ZrTi3N4 (I4/mmm, tetragonal), substitutional carbon impurity at the nitrogen site (next to 4 Ti and 2 Zr), substitution level 1/16 | HSEsol | average DOS within approximately ±0.4 eV of the Fermi level: 0.290 states/eV per atom
TaNb15C8 (Cm, monoclinic) | HSE06 | average DOS within approximately ±0.4 eV of the Fermi level: 0.222 states/eV per atom
Sn3Ge2Se10 (P-3m1) | LDA | average DOS within approximately ±0.4 eV of the Fermi level: 0.342 states/eV per atom
ZrFeCoIn (F-43m, cubic), substitutional tantalum impurity at the zirconium site, x_Ta = 12.5% | LDA (remark: doubtful: the average over energy may be far from the value at the Fermi level itself, and can even change the other way) | average DOS within approximately ±0.4 eV of the Fermi level: 0.741 states/eV per atom
RhO2 (Pa-3, cubic) | TM | average DOS within approximately ±0.4 eV of the Fermi level: 0.660 states/eV per atom
Hf4NO (P-1) | HSE06 | average DOS within approximately ±0.4 eV of the Fermi level: 0.331 states/eV per atom
Ni3Si4 (R-3m), Sn substituting for Si (6-fold site), 1 in 16 | HSE06 | average DOS within approximately ±0.4 eV of the Fermi level: 0.237 states/eV per atom
RhSn2 (Fm-3m, cubic) | PBEsol | average DOS within approximately ±0.4 eV of the Fermi level: 0.389 states/eV per atom
Ca2Mg3Au2Ga (Cm, monoclinic), neutral vacant gold site (next to 3 Ca, 1 Ga and 5 Mg), 48 atoms per supercell | HSE06 | average DOS within approximately ±0.4 eV of the Fermi level: 0.411 states/eV per atom
CuAl5 (P-6m2, hexagonal), neutral copper antisite on the aluminum site (site 2 of 3), 24 atoms per supercell | LDA | average DOS within approximately ±0.4 eV of the Fermi level: 0.400 states/eV per atom
Ru9Zn7Sb8 (Fm-3m), Mg substituting for Zn (8-fold site), 1 in 7 | HISS | average DOS within approximately ±0.4 eV of the Fermi level: 0.456 states/eV per atom
Y3Mn2Ni7 (C2/m, monoclinic), substitutional cobalt impurity at the manganese site, substitution level 1/6 | PBEsol | average DOS within approximately ±0.4 eV of the Fermi level: 0.903 states/eV per atom | spin polarization near EF: -17.70 % | M_tot per cell: 20.07 μ_B | maximum site-projected spin moment: 3.008 μ_B
HfMoSi4 (P4/mmm), neutral Si vacancy (9-fold site), 24-atom cell | BEEF-vdW | average DOS within approximately ±0.4 eV of the Fermi level: 0.392 states/eV per atom
AgInSe2 (R-3m, rhombohedral), substitutional bismuth impurity at the selenium site, x_Bi = 7.14% | BEEF-vdW | average DOS within approximately ±0.4 eV of the Fermi level: 0.345 states/eV per atom
Hf2Ta2SSe7 (P3m1, trigonal), substitutional scandium impurity at the tantalum site (next to 3 S and 3 Se), substitution level 1/6 | rev-vdW-DF2 | average DOS within approximately ±0.4 eV of the Fermi level: 0.329 states/eV per atom
Pd5SnSe (P4/mmm, tetragonal), neutral vacant palladium site (12-fold site), 28 atoms per supercell | r²SCAN | average DOS within approximately ±0.4 eV of the Fermi level: 0.560 states/eV per atom